When a (110) film of Sc<sub>3</sub>RuAg<sub>2</sub> (about 9 Å thick (on the ordered crystal's own axes)) is calculated with GGA-PBEsol, the lattice constant a is 4.587 Å, the lattice constant b is 10.34 Å, the mean distance to the nearest neighbour is 2.754 Å and the height between the outermost atoms is 7.017 Å.
When Y incorporated on the Ba sublattice in Ba<sub>2</sub>Pt<sub>4</sub>Ga<sub>3</sub>Sb in C222, No. 21 (1 in 6) is calculated with r²SCAN, the lattice constant a is 6.414 Å, the lattice constant b is 6.558 Å, the lattice constant c is 10.16 Å, the mean distance from the doped site to its 18 nearest neighbours is 3.439 Å and the change in volume per atom is -1.767 %.
When La incorporated on the Ba sublattice in Ba<sub>2</sub>Ag<sub>3</sub>GaAl<sub>4</sub> in C222, No. 21 (1 in 6) is calculated with r²SCAN, the lattice constant a is 6.425 Å, the lattice constant b is 6.471 Å, the lattice constant c is 11.08 Å, the mean distance from the doped site to its 16 nearest neighbours is 3.483 Å and the change in volume per atom is -1.786 %.
When MgScSe<sub>2</sub> in P-3m1, No. 164 is calculated with r²SCAN, the lattice constant a is 3.859 Å and the lattice constant c is 19.03 Å.
When N substituting for O (site 8 of 8) in Al2TaNbO8 in Cm (12.5% N) is calculated with HSE, the lattice constant a is 11.95 Å, the lattice constant b is 3.828 Å, the lattice constant c is 6.538 Å, the mean distance from the doped site to its 4 nearest neighbours is 2.036 Å and the change in volume per atom is 1.244 %.
We ran r²SCAN on SrO<sub>6</sub>Cl<sub>2</sub> in Fdd2, No. 43 and found that its lattice constant a is 11.50 Å, its lattice constant b is 12.60 Å and its lattice constant c is 7.453 Å.
When Mg3Y2Cu in R-3m is calculated with r²SCAN, the lattice constant a is 5.856 Å and the lattice constant c is 14.10 Å.
We ran r²SCAN on vanadium incorporated on the Sc sublattice in AlB2-type ScB<sub>2</sub> (1 in 8) and found that its lattice constant a is 3.116 Å, its lattice constant c is 3.463 Å, its mean distance from the doped site to its 12 nearest neighbours is 2.448 Å and its change in volume per atom is -3.394 %.
When As incorporated on the Se sublattice (site 1 of 4) in Zn<sub>3</sub>SSe<sub>2</sub> in Cm, No. 8 (1 in 12) is calculated with r²SCAN, the lattice constant a is 14.67 Å, the lattice constant b is 3.918 Å, the lattice constant c is 9.402 Å, the mean distance from the doped site to its 4 nearest neighbours is 2.391 Å and the change in volume per atom is -0.145 %.
When Ca substituting for Zn in Cu2ZnGeTe4 in I-4 (1 in 4) is calculated with r²SCAN, the lattice constant a is 6.069 Å, the lattice constant c is 12.18 Å, the mean distance from the doped site to its 4 nearest neighbours is 2.952 Å and the change in volume per atom is 3.085 %.
We ran GGA-PBEsol on Si<sub>11</sub>C in Pmm2, No. 25 and found that its lattice constant a is 3.701 Å, its lattice constant b is 11.24 Å and its lattice constant c is 5.227 Å.
When Cs<sub>2</sub>TcCl<sub>4</sub>I<sub>2</sub> in I4/mmm, No. 139 is calculated with r²SCAN, the lattice constant a is 7.880 Å and the lattice constant c is 9.826 Å.
When P incorporated on the Se sublattice (site 3 of 4) in Cd<sub>3</sub>HgSe<sub>4</sub> in Pm, No. 6 (6.25% P) is calculated with r²SCAN, the lattice constant a is 7.080 Å, the lattice constant b is 4.333 Å, the lattice constant c is 7.503 Å, the mean distance from the doped site to its 4 nearest neighbours is 2.483 Å and the change in volume per atom is -0.945 %.
When Ga<sub>3</sub>AlSb<sub>4</sub> in Amm2, No. 38 is calculated with r²SCAN, the lattice constant a is 4.349 Å, the lattice constant b is 8.693 Å and the lattice constant c is 12.28 Å.
When In incorporated on the Al sublattice (site 2 of 4) in GaAlP<sub>2</sub> in C2, No. 5 (1 in 8) is calculated with r²SCAN, the lattice constant a is 7.773 Å, the lattice constant b is 21.93 Å, the lattice constant c is 5.497 Å, the mean distance from the doped site to its 4 nearest neighbours is 2.509 Å and the change in volume per atom is 1.407 %.
We ran r2SCAN+D3(BJ) on Sb substituting for S (site 1 of 8) in HfZr2SnS8 in P3m1 (1 in 24) and found that its lattice constant a is 3.665 Å, its lattice constant c is 23.86 Å, its mean distance from the doped site to its 3 nearest neighbours is 2.893 Å and its change in volume per atom is 1.933 %.
We ran r²SCAN on Al incorporated on the Zn sublattice in B2 YbZn in Pm-3m, No. 221 (1 in 16) and found that its lattice constant a is 3.549 Å, its mean distance from the doped site to its 8 nearest neighbours is 3.105 Å and its change in volume per atom is 0.467 %.
We ran r²SCAN on BaRh2Zn2 in I4/mmm and found that its lattice constant a is 4.545 Å and its lattice constant c is 9.906 Å.
We ran r²SCAN on Co incorporated on the Rh sublattice (site 1 of 2) in Ti<sub>6</sub>Rh<sub>7</sub>Al<sub>16</sub> in Fm-3m, No. 225 (1 in 7) and found that its lattice constant a is 11.99 Å, its mean distance from the doped site to its 8 nearest neighbours is 2.430 Å and its change in volume per atom is -1.335 %.
When Y<sub>3</sub>Ir<sub>2</sub>AgIn<sub>3</sub> in P31m, No. 157 is calculated with r²SCAN, the lattice constant a is 7.679 Å and the lattice constant c is 3.833 Å.
When Se_I in FrICl2 in R-3m (1 in 8) is calculated with r²SCAN, the lattice constant a is 6.441 Å, the lattice constant c is 12.43 Å, the mean distance from the doped site to its 2 nearest neighbours is 2.416 Å and the change in volume per atom is -0.976 %.
When In incorporated on the Ga sublattice in Y<sub>2</sub>Co<sub>4</sub>GaGe<sub>3</sub> in P-4m2, No. 115 (1 in 4) is calculated with r²SCAN, the lattice constant a is 3.989 Å, the lattice constant c is 9.836 Å, the mean distance from the doped site to its 4 nearest neighbours is 2.526 Å and the change in volume per atom is 1.130 %.
When CdZnO<sub>2</sub> in Cm, No. 8 is calculated with r²SCAN, the lattice constant a is 11.26 Å, the lattice constant b is 3.371 Å, the lattice constant c is 5.969 Å and the β of the conventional cell is 99.77 °.
We ran r²SCAN on In incorporated on the Zn sublattice in Cd<sub>2</sub>Zn<sub>2</sub>S<sub>3</sub>Se in Amm2, No. 38 (1 in 8) and found that its lattice constant a is 4.036 Å, its lattice constant b is 8.106 Å, its lattice constant c is 11.61 Å, its mean distance from the doped site to its 4 nearest neighbours is 2.614 Å and its change in volume per atom is 2.701 %.
When TiCoAl in Cmcm, No. 63 is calculated with r²SCAN, the lattice constant a is 3.880 Å, the lattice constant b is 10.38 Å and the lattice constant c is 4.010 Å.
When Nb incorporated on the Cd sublattice in tetragonal Cu<sub>2</sub>CdGeSe<sub>4</sub> (1 in 4) is calculated with r²SCAN, the lattice constant a is 5.791 Å, the lattice constant c is 11.13 Å, the mean distance from the doped site to its 4 nearest neighbours is 2.451 Å and the change in volume per atom is 1.035 %.
We ran r²SCAN on Nb<sub>6</sub>WRh in I4/mmm, No. 139 and found that its lattice constant a is 4.586 Å and its lattice constant c is 13.06 Å.
We ran r²SCAN on TaMoC<sub>2</sub> in P-3m1, No. 164 and found that its lattice constant a is 3.015 Å and its lattice constant c is 5.631 Å.
When La incorporated on the Y sublattice (14-fold site) in MgY<sub>4</sub>Zn<sub>2</sub>Al in R-3m, No. 166 (1 in 16) is calculated with r²SCAN, the lattice constant a is 5.163 Å, the lattice constant c is 25.36 Å, the mean distance from the doped site to its 14 nearest neighbours is 3.424 Å and the change in volume per atom is 1.058 %.
We ran r²SCAN on H incorporated on the F sublattice in K<sub>2</sub>TlGaF<sub>6</sub> in R-3, No. 148 (1 in 18) and found that its lattice constant a is 6.327 Å, its lattice constant c is 14.58 Å, its mean distance from the doped site to its nearest neighbour is 1.606 Å and its change in volume per atom is -2.005 %.
We ran HSE on S incorporated on the Cl sublattice in CaYO<sub>2</sub>Cl in C2/m, No. 12 (1 in 6) and found that its lattice constant a is 12.13 Å, its lattice constant b is 3.970 Å, its lattice constant c is 8.011 Å, its mean distance from the doped site to its nearest neighbour is 2.811 Å and its change in volume per atom is 0.627 %.
When Sc<sub>4</sub>CSn<sub>2</sub> in I4/mmm, No. 139 is calculated with r²SCAN, the lattice constant a is 4.451 Å, the lattice constant c is 14.95 Å, the density is 4.814 g/cm³, the mean distance to the nearest neighbour is 2.479 Å and the shortest distance between two atoms is 2.225 Å.